Computed values

ωB97X run on Bi2SO6 in #15, H at the O position (HO) (site 1 of 3), 4.17% H finished: computed gap between filled and empty levels = 6.005 eV, net spin moment of the cell = 1 μB, largest spin moment on one atom = 0.462 μB
HSE06 hybrid DFT run on perovskite YTiO3 in #62, Ge at the O position (GeO) (4-fold site), 1 in 24 finished: computed gap between filled and empty levels = 0.779 eV, net spin moment of the cell = 6 μB, largest spin moment on one atom = 0.837 μB
rev-vdW-DF2 run on Pb2SnSe2Te in #164, Bi at the Te position (BiTe), 1 in 4 finished: computed gap between filled and empty levels = 0.000 eV
MS1 run on alpha-molybdenum(IV) telluride, P at the Mo position (PMo), 1 in 8 finished: computed gap between filled and empty levels = 0.000 eV
HSEsol run on VOF2 in Pnn2, Mn substituting for V, 1 in 8 finished: computed gap between filled and empty levels = 0.644 eV, net spin moment of the cell = 10 μB, largest spin moment on one atom = 3.478 μB
HSE06 hybrid DFT run on PdAg2F5 in #2, neutral vacant F site (VF) (site 3 of 3), 32-atom cell finished: computed gap between filled and empty levels = 1.950 eV, net spin moment of the cell = 1 μB, largest spin moment on one atom = 0.707 μB
HSE06 hybrid DFT run on ZnGaBi in #216, neutral vacant Zn site (VZn), 24-atom cell finished: computed gap between filled and empty levels = 0.000 eV
HSE06+D3(BJ) run on Zr3PTe14 in #1, close pair finished: computed gap between filled and empty levels = 0.000 eV
r2SCAN meta-GGA run on Y2LuScO6 in P-6m2, Cl substituting for O (next to 3 Lu), 1 in 18 finished: computed gap between filled and empty levels = 0.000 eV
DFT (PBEsol) run on Cu2HgGeS2Se2 in Fmm2, In substituting for Hg, 1 in 4 finished: computed gap between filled and empty levels = 0.000 eV
HISS run on MnBiAsO5 in #2, Cr at the Mn position (CrMn), 1 in 4 finished: computed gap between filled and empty levels = 3.462 eV, net spin moment of the cell = 1 μB, largest spin moment on one atom = 4.421 μB
HSE06+D3(BJ) run on HfPt2S3Se3 in #156, Bi at the Se position (BiSe) (site 2 of 3), 1 in 12 finished: computed gap between filled and empty levels = 0.000 eV
HSE06+D3(BJ) run on Sn4PtS10 in #164, neutral vacant Sn site (VSn) (site 1 of 2), 45-atom cell finished: computed gap between filled and empty levels = 0.556 eV
DFT (PBEsol) run on U3Pd3Sb4 in #220, Si at the Sb position (SiSb), 12.5% Si finished: computed gap between filled and empty levels = 0.000 eV
DFT-LDA run on Ga3AlSb4 in C2221, neutral Ga vacancy (site 1 of 2), 32-atom cell finished: computed gap between filled and empty levels = 0.000 eV
r²SCAN+D3(BJ)-ATM run on β-mercury(II) sulfide in #216, Ir at the Hg position (IrHg), 1 in 16 (remark: doubtful: the moment doesn't fit the electron count, so bands are partly filled on this k-mesh) finished: computed gap between filled and empty levels = 0.000 eV
HSE06 hybrid DFT run on Al2PAs in #156, neutral vacant P site (VP) (site 2 of 4), 64-atom cell finished: computed gap between filled and empty levels = 0.000 eV
r2SCAN meta-GGA run on In3GaAs4 in P3m1, Sn substituting for Ga, 1 in 4 finished: computed gap between filled and empty levels = 0.000 eV
r²SCAN+D3(BJ) run on Y3Sc4N7 in I4mm, O substituting for N (site 7 of 7), 7.14% O finished: computed gap between filled and empty levels = 0.000 eV
HSE06+D3(BJ) run on PdSnS4 in #10, Ag at the Pd position (AgPd), 12.5% Ag finished: computed gap between filled and empty levels = 0.000 eV
HSE06 hybrid DFT run on Sr3HfFe2O9 in #164, Ru at the Fe position (RuFe), 1 in 6 (remark: doubtful: the cells may differ in a second way, such as a distortion that only some of them made, so their differences needn't come from the stated change) finished: computed gap between filled and empty levels = 1.127 eV, largest spin moment on one atom = 4.035 μB
HSE06 hybrid DFT run on Nb2Se, W at the Nb position (WNb) (13-fold site) in a sheet, 1 in 16 finished: computed gap between filled and empty levels = 0.000 eV
BLYP run on GaAl2PSb2 in #156 finished: computed gap between filled and empty levels = 0.000 eV
HSE06 hybrid DFT run on Ba2RuN2 in #139, neutral vacant N site (VN), 25-atom cell finished: computed gap between filled and empty levels = 0.101 eV, net spin moment of the cell = 3 μB, largest spin moment on one atom = 0.985 μB